{"formula": "an extra Ag atom in amorphous As2Se3", "case": "Fermi level at mid-gap", "xc": "DFT (r2SCAN)", "remark": "this method missed its lab check; a learned potential made the glass; no lower charge was tried; the guest binds to a flaw of the glass in some cells", "most stable charge state [e]": -1}
{"formula": "amorphous InGaZnO4 of low density (5.24 g/cm³)", "case": "O atom (bonded to 2 In and 1 Ga at 1.87 to 2.15 Å), defect-free, quenched sample 8", "xc": "DFT (r2SCAN)", "remark": "such values missed their lab check; a learned potential made the glass", "quadrupole coupling C_Q of ¹⁷O [MHz]": 5.70, "field-gradient asymmetry η": 0.29}
{"formula": "Si-terminated IrSi(011) slab (axes b < a < c) carrying adsorbed PH3", "xc": "detailed balance with unit sticking on optB88-vdW//rev-vdW-DF2", "remark": "the same calculation in rev-vdW-DF2 missed its lab check on binding energies", "log10 of the desorption rate constant in s⁻¹ (200 °C)": 4.9, "log10 of the desorption rate constant in s⁻¹ (300 °C)": 6.8, "log10 of the desorption rate constant in s⁻¹ (400 °C)": 8.2}
{"formula": "β-phase ZrF4(-111)", "case": "ligand transfer F* + SiCl4 → Cl* + SiFCl3, which hands Cl to a top Zr atom (originally bonded to 6 F), in-plane supercell area: 1.80 nm2", "xc": "rev-vdW-DF2//r2SCAN+rVV10", "remark": "not checked against measurements", "adsorption energy before reaction (negative if bound) [eV]": -0.39, "reaction energy (from the separated reactants to the separated products) [eV]": -0.19, "reaction energy (from the separated reactants to the adsorbed products, before desorption) [eV]": -0.48, "desorption energy of the gaseous product [eV]": 0.29}